Calculated properties

Nb3Ga2 [P4/mbm] / r²SCAN / net magnetic moment: 0.00 μB/atom
LiSbP2Se6 [P-31c] / r²SCAN / net magnetic moment: 0.00 μB/atom
Ac2Ge3O9 [I23] / r²SCAN / formation energy: -2.53 eV/atom
SbPoI [R3m] / HSE06 with spin-orbit coupling / spin splitting at the conduction edge in HSE06: 121 meV / band gap with spin-orbit coupling in HSE06: 0.20 eV / share of the valence edge's spins on one axis in HSE06: 50 % / spin splitting at the valence edge in HSE06: 346 meV / Rashba coefficient of the valence edge in HSE06: 4.14 eV Å / excess of the least direct gap over the band gap with spin-orbit coupling in HSE06: 0.06 eV